| formula | symmetry | functional | heat of formation [eV atom⁻¹] |
|---|---|---|---|
| CaBePH | P3m1 | DFT-HSE06 | -0.84 |
| Zn4N2Se | Cmcm | DFT-PBEsol | 0.04 |